Simulation summary

compound	symmetry	system	method	remark	result	observed
RbVN2	Fd-3m	niobium substituting for vanadium (Nb_V), dopant: Nb, 6.25%	DSH	doubtful: the k-mesh, or the interpolation on it, may be too coarse	calculated widest gap near the Fermi level 1.444 eV; calculated gap between filled and empty levels 1.444 eV	-
ZrRh3Zn2	P-3m1	vanadium substituting for zirconium, 1 in every 6 substituted	LDA	-	density of states within about 0.4 eV of the Fermi level 0.402 states/eV per atom	-
Pt2In3	P-3m1	lead substituting for indium (Pb_In) (6-fold site), 1 in every 18 substituted	GGA-PBEsol	-	substitution energy 1.2 eV	-
Ir2AuSi2	I4/mmm	(101) surface, 3.5 Å film	optB88-vdW	-	work function 4.4 eV	-
baddeleyite-type TaNO	-	platinum substituting for tantalum (Pt_Ta), 1 in every 8 substituted	r²SCAN	-	calculated widest gap near the Fermi level 0.816 eV; calculated gap between filled and empty levels 0.816 eV	undoped TaNO (P21/c): band gap 2.5 eV (approximate value)
LaIn3Bi2(001) surface	C2/c	slab thickness = 4.6 Å	HSE	-	ionization energy 4.2 eV	-
ordered Mg0.25Cd0.25Zn0.5O	I-42m	neutral zinc-on-cadmium antisite defect (Zn_Cd), pure-element reservoirs, 32-atom supercell	HSE	-	defect formation energy -1.0 eV	-
Sr8In2P	P-1	-	r²SCAN	-	density of states within about 0.4 eV of the Fermi level 0.779 states/eV per atom	-
WRu6Al5	Cmmm	-	GGA-PBEsol	-	density of states within about 0.4 eV of the Fermi level 0.529 states/eV per atom; shear modulus (Hill average) 123.8 GPa; Young's modulus (Hill average) 316.8 GPa; Poisson's ratio (Hill average) 0.280; longitudinal speed of sound in a polycrystal 6.518 km/s; transverse speed of sound in a polycrystal 3.603 km/s	-
SrCaMgPAs	Cmc21	neutral calcium vacancy (V_Ca), pure-element reservoirs, 60-atom supercell	GGA-PBEsol	-	defect formation energy 4.3 eV	-
Ta9Zn2Pd25	Cm	close pair	GGA-PBEsol	-	density of states within about 0.4 eV of the Fermi level 0.447 states/eV per atom; interaction energy of the pair (negative for attraction) 0.458 eV	-
ordered Hf0.6Zr0.4S0.8Se1.2	Cm	two-dimensional structure, 1L	r2SCAN+D3(BJ)+SOC	doubtful	mean electron mass 0.40 m_e	-
ordered TiRhNiGa0.5Al0.5	P-4m2	-	r²SCAN	-	lattice constant a 4.189 Å; lattice constant c 6.093 Å	-
NiCr2TiO6	R3	-	AM05	-	largest spin moment on one atom 2.684 μB	-
B-Nb2O5	C2/c	Fe substituting for Nb, 1 in 8	r²SCAN	-	net spin moment of the cell 3 μB; largest spin moment on one atom 2.029 μB	-
Hf2Nb3TiC6(110) surface	C2/m	slab thickness = 9.0 Å	GGA-PBEsol	-	work function 3.5 eV	-
In2S2Se	-	antimony substituting for selenium (Sb_Se) in a sheet, dopant: Sb, 25%	PBEsol+D3	doubtful	work function 5.9 eV	-
Sr2CaPd3Sb4	P-4m2	neutral antimony vacancy (V_Sb) (site 2 of 3), 30-atom simulation cell	r2SCAN+SOC	-	density of states within about 0.4 eV of the Fermi level 0.403 states/eV per atom	-
Sc5CoNi4	P4/mmm	-	GGA-PBEsol	-	volume 15 Å³/atom	-
Hf2NiGe2	C2/m	(010) surface, 5.9 Å film	BLYP	-	calculated band gap 0.0 eV	-
In2AlP3	P21	neutral aluminum vacancy (V_Al), pure-element reservoirs, 24-atom supercell	LDA	doubtful: it includes the strain energy of another functional's geometry	defect formation energy 4.3 eV	-
InAlS3	Cmc21	sheet, 2 layers	rVV10	-	ionization energy 6.9 eV	-
Mg3Pd4Al2	P-3m1	neutral magnesium vacancy (V_Mg) (8-fold site), pure-element reservoirs, 36-atom supercell	PET-OMat-S (machine-learned potential)	-	defect formation energy 1.7 eV	-
ordered Sn1.5Si2.5Ge3C	P1	-	HSE	-	calculated widest gap near the Fermi level 0.468 eV; calculated gap between filled and empty levels 0.468 eV	-